LaIrB (P21/c) | DFT-PBE | density ρ 9.78 g/cm^3 | energy above the lowest-energy combination of other phases 7 meV per atom | cohesion energy 6.62 eV/atom | N(EF) 0.28 per eV per atom
Ho2AlSi2 (Immm) | DFT-r2SCAN | density ρ 6.89 g/cm^3 | N(EF) 0.43 per eV per atom
AgNO3·H2O (P1) | r²SCAN+D4 | density ρ 3.54 g/cm^3 | energy above the lowest-energy combination of other phases 19 meV per atom
Ba1 Ge1 Pd1 (P2_13) | DFT-r2SCAN | density ρ 6.67 g/cm^3 | energy above the lowest-energy combination of other phases -102 meV per atom | cohesion energy 4.16 eV/atom | N(EF) 0.22 per eV per atom
Al1 Pt1 Rh1 Si1 (P2_1) | DFT-r2SCAN | density ρ 10.72 g/cm^3 | energy above the lowest-energy combination of other phases 68 meV per atom | cohesion energy 5.76 eV/atom | N(EF) 0.12 per eV per atom
BiBO3 (R3m) | DFT-r2SCAN | density ρ 7.19 g/cm^3 | energy above the lowest-energy combination of other phases 44 meV per atom | cohesion energy 5.34 eV/atom
SrGa2ThO6 (R3) | DFT-r2SCAN | density ρ 7.89 g/cm^3 | energy above the lowest-energy combination of other phases 105 meV per atom | cohesion energy 5.92 eV/atom
Nb1 O8 Pb2 W2 (Pmmm) | DFT-r2SCAN | density ρ 9.08 g/cm^3 | energy above the lowest-energy combination of other phases 245 meV per atom | cohesion energy 5.77 eV/atom | N(EF) 0.26 per eV per atom
I1 Ru1 Tc1 Y2 (P6_3mc) | r²SCAN+rVV10 | density ρ 6.62 g/cm^3 | cohesion energy 5.30 eV/atom | N(EF) 0.518 per eV per atom
Sn2 Zr1 (Fddd) | r²SCAN+rVV10 | density ρ 8.08 g/cm^3 | energy above the lowest-energy combination of other phases -78 meV per atom | cohesion energy 4.80 eV/atom | N(EF) 0.33 per eV per atom
Ba1 Li1 P1 (P6_3/mmc) | DFT-r2SCAN | density ρ 3.78 g/cm^3 | energy above the lowest-energy combination of other phases -40 meV per atom | cohesion energy 3.44 eV/atom
antiperovskite Ti3InN | DFT-PBE | density ρ 6.11 g/cm^3 | energy above the lowest-energy combination of other phases 9 meV per atom | cohesion energy 5.55 eV/atom | N(EF) 0.98 per eV per atom [expt.: density 6.15 g/cm³ (cubic, X-ray density)]
Mo3 Na1 O10 Rb1 (Pnma) | DFT-r2SCAN | density ρ 4.12 g/cm^3 | energy above the lowest-energy combination of other phases 4 meV per atom | cohesion energy 5.33 eV/atom
Bi1 Br6 Cs2 Ga1 (Fm-3m) | r²SCAN+rVV10 | density ρ 4.57 g/cm^3 | energy above the lowest-energy combination of other phases 82 meV per atom | cohesion energy 2.91 eV/atom
LiTaMoO6 (P31c) | DFT (LDA) | density ρ 6.72 g/cm^3
NaSiAs (P63mc) | DFT-r2SCAN | density ρ 3.10 g/cm^3 | cohesion energy 3.15 eV/atom